Simulation summary

[hybrid DFT (HSE06)] Er2Hf2O7 (space group Fd-3m) (remark: without spin-orbit coupling): complexity factor of the electrons in HSE06 = 0.9, electron mass in HSE06, in the lightest direction = 0.61 mₑ, electron mass in HSE06, in the heaviest direction = 0.61 mₑ, least vertical distance from the electrons' band to the next, near its edge, in HSE06 = 2.34 eV, assured complexity factor of the electrons in HSE06 = 0.9, assured density-of-states mass of the electrons in HSE06 = 0.58 mₑ
[hybrid DFT (HSE06)] O4 Pb1 Sr2 (space group Pbam): complexity factor of the electrons in HSE06 = 1, electron mass in HSE06, in the lightest direction = 0.32 mₑ, electron mass in HSE06, in the heaviest direction = 0.46 mₑ, least vertical distance from the electrons' band to the next, near its edge, in HSE06 = 1.14 eV, assured complexity factor of the electrons in HSE06 = 1, assured density-of-states mass of the electrons in HSE06 = 0.40 mₑ
[hybrid DFT (HSE06)] Ba1 O6 Sb2 (space group P-31m): complexity factor of the electrons in HSE06 = 1, electron mass in HSE06, in the lightest direction = 0.39 mₑ, electron mass in HSE06, in the heaviest direction = 0.59 mₑ, least vertical distance from the electrons' band to the next, near its edge, in HSE06 = 2.87 eV, assured complexity factor of the electrons in HSE06 = 1, assured density-of-states mass of the electrons in HSE06 = 0.44 mₑ
[hybrid DFT (HSE06)] ZnAl2O4 spinel (space group Fd-3m): complexity factor of the electrons in HSE06 = 1, electron mass in HSE06, in the lightest direction = 0.38 mₑ, electron mass in HSE06, in the heaviest direction = 0.38 mₑ, assured complexity factor of the electrons in HSE06 = 1, assured density-of-states mass of the electrons in HSE06 = 0.37 mₑ, least vertical distance from the electrons' band to the next, near its edge, in HSE06, up to 5 eV = 3.40 eV
[hybrid DFT (HSE06)] La4 O9 Sr3 (space group Cc): complexity factor of the electrons in HSE06 = 1, electron mass in HSE06, in the lightest direction = 1.80 mₑ, electron mass in HSE06, in the heaviest direction = 2.46 mₑ, least vertical distance from the electrons' band to the next, near its edge, in HSE06 = 0.05 eV, assured complexity factor of the electrons in HSE06 = 1, assured density-of-states mass of the electrons in HSE06 = 2.03 mₑ
[hybrid DFT (HSE06)] Al1 Ga2 N3 (space group Imm2): complexity factor of the electrons in HSE06 = 1, electron mass in HSE06, in the lightest direction = 0.24 mₑ, electron mass in HSE06, in the heaviest direction = 0.25 mₑ, least vertical distance from the electrons' band to the next, near its edge, in HSE06 = 2.95 eV, assured complexity factor of the electrons in HSE06 = 1, assured density-of-states mass of the electrons in HSE06 = 0.24 mₑ
[hybrid DFT (HSE06)] HgCd3O4 (space group Pmn21): complexity factor of the electrons in HSE06 = 0.9, electron mass in HSE06, in the lightest direction = 0.12 mₑ, electron mass in HSE06, in the heaviest direction = 0.16 mₑ, assured complexity factor of the electrons in HSE06 = 0.9, assured density-of-states mass of the electrons in HSE06 = 0.12 mₑ, least vertical distance from the electrons' band to the next, near its edge, in HSE06, up to 5 eV = 3.46 eV
[hybrid DFT (HSE06)] Ac1 Al1 O3 (space group Pm-3m): complexity factor of the electrons in HSE06 = 2, electron mass in HSE06, in the lightest direction = 0.43 mₑ, electron mass in HSE06, in the heaviest direction = 0.43 mₑ, least vertical distance from the electrons' band to the next, near its edge, in HSE06 = 0.00 eV, assured complexity factor of the electrons in HSE06 = 2, assured density-of-states mass of the electrons in HSE06 = 0.67 mₑ
[hybrid DFT (HSE06)] Ca3 Mo1 N4 (space group Pmn21): complexity factor of the electrons in HSE06 = 1.4, electron mass in HSE06, in the lightest direction = 1.11 mₑ, electron mass in HSE06, in the heaviest direction = 1.73 mₑ, least vertical distance from the electrons' band to the next, near its edge, in HSE06 = 0.07 eV, assured complexity factor of the electrons in HSE06 = 0.8, assured density-of-states mass of the electrons in HSE06 = 1.15 mₑ
[hybrid DFT (HSE06)] O12 U1 Y6 (space group R-3): complexity factor of the electrons in HSE06 = 0.1, least vertical distance from the electrons' band to the next, near its edge, in HSE06 = 0.69 eV, assured complexity factor of the electrons in HSE06 = 0.1, assured density-of-states mass of the electrons in HSE06 = 9.39 mₑ, least vertical distance from the electrons' band to the next, near its edge, in HSE06, up to 5 eV = 0.69 eV
[hybrid DFT (HSE06)] Al2 Be1 N4 Si1 (space group I-42m): complexity factor of the electrons in HSE06 = 1, electron mass in HSE06, in the lightest direction = 0.32 mₑ, electron mass in HSE06, in the heaviest direction = 0.53 mₑ, least vertical distance from the electrons' band to the next, near its edge, in HSE06 = 0.00 eV, assured complexity factor of the electrons in HSE06 = 1, assured density-of-states mass of the electrons in HSE06 = 0.38 mₑ
[hybrid DFT (HSE06)] rosiaite-type SrSb2O6: complexity factor of the electrons in HSE06 = 1, electron mass in HSE06, in the lightest direction = 0.37 mₑ, electron mass in HSE06, in the heaviest direction = 0.56 mₑ, assured complexity factor of the electrons in HSE06 = 1, assured density-of-states mass of the electrons in HSE06 = 0.42 mₑ, least vertical distance from the electrons' band to the next, near its edge, in HSE06, up to 5 eV = 3.06 eV
[hybrid DFT (HSE06)] Ba1 O5 Ti2 (space group Pnma): complexity factor of the electrons in HSE06 = 1.3, electron mass in HSE06, in the lightest direction = 1.19 mₑ, electron mass in HSE06, in the heaviest direction = 6.45 mₑ, least vertical distance from the electrons' band to the next, near its edge, in HSE06 = 0.00 eV, assured complexity factor of the electrons in HSE06 = 1.3, assured density-of-states mass of the electrons in HSE06 = 2.39 mₑ
[hybrid DFT (HSE06)] Zr3SiO8 (space group I-42m): complexity factor of the electrons in HSE06 = 2.2, electron mass in HSE06, in the lightest direction = 1.22 mₑ, electron mass in HSE06, in the heaviest direction = 4.34 mₑ, least vertical distance from the electrons' band to the next, near its edge, in HSE06 = 0.00 eV, assured complexity factor of the electrons in HSE06 = 2.2, assured density-of-states mass of the electrons in HSE06 = 2.69 mₑ
[hybrid DFT (HSE06)] Ba1 Nd2 O5 Zn1 (space group I4/mcm) (remark: without spin-orbit coupling): complexity factor of the electrons in HSE06 = 1.1, electron mass in HSE06, in the lightest direction = 0.58 mₑ, electron mass in HSE06, in the heaviest direction = 1.77 mₑ, least vertical distance from the electrons' band to the next, near its edge, in HSE06 = 0.99 eV, assured complexity factor of the electrons in HSE06 = 1.1, assured density-of-states mass of the electrons in HSE06 = 0.82 mₑ
[hybrid DFT (HSE06)] Hg2 O4 Si1 (space group Pnma): complexity factor of the electrons in HSE06 = 1, electron mass in HSE06, in the lightest direction = 0.24 mₑ, electron mass in HSE06, in the heaviest direction = 0.37 mₑ, least vertical distance from the electrons' band to the next, near its edge, in HSE06 = 1.47 eV, assured complexity factor of the electrons in HSE06 = 1, assured density-of-states mass of the electrons in HSE06 = 0.30 mₑ
[hybrid DFT (HSE06)] Zn2GeO4 (space group Pnma): complexity factor of the electrons in HSE06 = 1, electron mass in HSE06, in the lightest direction = 0.33 mₑ, electron mass in HSE06, in the heaviest direction = 0.34 mₑ, least vertical distance from the electrons' band to the next, near its edge, in HSE06 = 1.86 eV, assured complexity factor of the electrons in HSE06 = 1, assured density-of-states mass of the electrons in HSE06 = 0.33 mₑ
[hybrid DFT (HSE06)] cubic perovskite LaAlO3: complexity factor of the electrons in HSE06 = 2, electron mass in HSE06, in the lightest direction = 0.47 mₑ, electron mass in HSE06, in the heaviest direction = 0.47 mₑ, least vertical distance from the electrons' band to the next, near its edge, in HSE06 = 0.00 eV, assured complexity factor of the electrons in HSE06 = 2, assured density-of-states mass of the electrons in HSE06 = 0.73 mₑ
[hybrid DFT (HSE06)] Mo1 N4 Zn3 (space group Pmn21): complexity factor of the electrons in HSE06 = 2.5, electron mass in HSE06, in the lightest direction = 1.42 mₑ, electron mass in HSE06, in the heaviest direction = 2.62 mₑ, least vertical distance from the electrons' band to the next, near its edge, in HSE06 = 0.01 eV, assured complexity factor of the electrons in HSE06 = 1.6, assured density-of-states mass of the electrons in HSE06 = 2.48 mₑ
[hybrid DFT (HSE06)] Zn2SnGeN4 (space group Pmn21): complexity factor of the electrons in HSE06 = 1, electron mass in HSE06, in the lightest direction = 0.17 mₑ, electron mass in HSE06, in the heaviest direction = 0.20 mₑ, least vertical distance from the electrons' band to the next, near its edge, in HSE06 = 2.21 eV, assured complexity factor of the electrons in HSE06 = 1, assured density-of-states mass of the electrons in HSE06 = 0.17 mₑ
[hybrid DFT (HSE06)] PrSbO4 (space group P21/c) (remark: without spin-orbit coupling): complexity factor of the electrons in HSE06 = 1, electron mass in HSE06, in the lightest direction = 0.46 mₑ, electron mass in HSE06, in the heaviest direction = 0.73 mₑ, least vertical distance from the electrons' band to the next, near its edge, in HSE06 = 1.85 eV, assured complexity factor of the electrons in HSE06 = 1, assured density-of-states mass of the electrons in HSE06 = 0.54 mₑ
[hybrid DFT (HSE06)] CaCu2O4 (space group I41/a): complexity factor of the electrons in HSE06 = 1, electron mass in HSE06, in the lightest direction = 1.80 mₑ, electron mass in HSE06, in the heaviest direction = 3.18 mₑ, least vertical distance from the electrons' band to the next, near its edge, in HSE06 = 0.80 eV, assured complexity factor of the electrons in HSE06 = 1, assured density-of-states mass of the electrons in HSE06 = 2.14 mₑ
[hybrid DFT (HSE06)] rock-salt SrO (space group Fm-3m): complexity factor of the electrons in HSE06 = 3.5, electron mass in HSE06, in the lightest direction = 0.52 mₑ, electron mass in HSE06, in the heaviest direction = 0.52 mₑ, assured complexity factor of the electrons in HSE06 = 3.5, assured density-of-states mass of the electrons in HSE06 = 1.19 mₑ, least vertical distance from the electrons' band to the next, near its edge, in HSE06, up to 5 eV = 4.46 eV
[hybrid DFT (HSE06)] O4 V1 Y1 (space group I41/amd): complexity factor of the electrons in HSE06 = 1, electron mass in HSE06, in the lightest direction = 0.94 mₑ, electron mass in HSE06, in the heaviest direction = 1.31 mₑ, least vertical distance from the electrons' band to the next, near its edge, in HSE06 = 0.73 eV, assured complexity factor of the electrons in HSE06 = 1, assured density-of-states mass of the electrons in HSE06 = 1.14 mₑ
[hybrid DFT (HSE06)] N3 P1 Zn2 (space group Cmc21): complexity factor of the electrons in HSE06 = 1, electron mass in HSE06, in the lightest direction = 0.32 mₑ, electron mass in HSE06, in the heaviest direction = 0.39 mₑ, least vertical distance from the electrons' band to the next, near its edge, in HSE06 = 1.89 eV, assured complexity factor of the electrons in HSE06 = 1, assured density-of-states mass of the electrons in HSE06 = 0.34 mₑ
[hybrid DFT (HSE06)] Ba2TiSi2O8 (space group P4bm): complexity factor of the electrons in HSE06 = 2.3, electron mass in HSE06, in the lightest direction = 2.64 mₑ, least vertical distance from the electrons' band to the next, near its edge, in HSE06 = 0.07 eV, assured complexity factor of the electrons in HSE06 = 1.6, assured density-of-states mass of the electrons in HSE06 = 4.32 mₑ, least vertical distance from the electrons' band to the next, near its edge, in HSE06, up to 5 eV = 0.07 eV
[hybrid DFT (HSE06)] Be2 Ge1 N4 Si1 (space group I-4): complexity factor of the electrons in HSE06 = 1.5, electron mass in HSE06, in the lightest direction = 0.30 mₑ, electron mass in HSE06, in the heaviest direction = 0.45 mₑ, least vertical distance from the electrons' band to the next, near its edge, in HSE06 = 0.02 eV, assured complexity factor of the electrons in HSE06 = 1.5, assured density-of-states mass of the electrons in HSE06 = 0.50 mₑ
[hybrid DFT (HSE06)] Ge3 Mg2 O8 (space group P63mc): complexity factor of the electrons in HSE06 = 1, electron mass in HSE06, in the lightest direction = 0.31 mₑ, electron mass in HSE06, in the heaviest direction = 0.43 mₑ, least vertical distance from the electrons' band to the next, near its edge, in HSE06 = 1.47 eV, assured complexity factor of the electrons in HSE06 = 1, assured density-of-states mass of the electrons in HSE06 = 0.34 mₑ
[hybrid DFT (HSE06)] Ba1 O5 Sr4 (space group C2/m): complexity factor of the electrons in HSE06 = 1.7, electron mass in HSE06, in the lightest direction = 0.42 mₑ, electron mass in HSE06, in the heaviest direction = 0.81 mₑ, least vertical distance from the electrons' band to the next, near its edge, in HSE06 = 1.6 eV, assured complexity factor of the electrons in HSE06 = 1.2, assured density-of-states mass of the electrons in HSE06 = 0.60 mₑ
[hybrid DFT (HSE06)] Cd1 O5 Zn4 (space group I-4m2): complexity factor of the electrons in HSE06 = 1, electron mass in HSE06, in the lightest direction = 0.24 mₑ, electron mass in HSE06, in the heaviest direction = 0.24 mₑ, least vertical distance from the electrons' band to the next, near its edge, in HSE06 = 2.02 eV, assured complexity factor of the electrons in HSE06 = 1, assured density-of-states mass of the electrons in HSE06 = 0.23 mₑ
[hybrid DFT (HSE06)] As1 O8 Pr2 V1 (space group I-4m2) (remark: without spin-orbit coupling): complexity factor of the electrons in HSE06 = 0.9, electron mass in HSE06, in the lightest direction = 1.76 mₑ, electron mass in HSE06, in the heaviest direction = 2.10 mₑ, least vertical distance from the electrons' band to the next, near its edge, in HSE06 = 0.38 eV, assured complexity factor of the electrons in HSE06 = 0.9, assured density-of-states mass of the electrons in HSE06 = 1.76 mₑ
[hybrid DFT (HSE06)] Mg1 O2 Zn1 (space group P3m1): complexity factor of the electrons in HSE06 = 1, electron mass in HSE06, in the lightest direction = 0.31 mₑ, electron mass in HSE06, in the heaviest direction = 0.32 mₑ, assured complexity factor of the electrons in HSE06 = 1, assured density-of-states mass of the electrons in HSE06 = 0.31 mₑ